Simulation summary

crystal & space group & method & unscreened Drude plasma frequency ħω_p [eV] & minimum Drude plasma frequency over polarization directions [eV] & lowest plasmon energy [eV] & solar absorptivity of the opaque material [%] & visible light transmittance of a 10 nm film [%] & spectral width of the indefinite-permittivity range [eV] \\
\hline
hexagonal MnNb$_{2}$Si$_{3}$ & P6$_{3}$/mmc & r2SCAN & 2.68 & 2.59 & 21.15 & 44 & 17 & 0.00 \\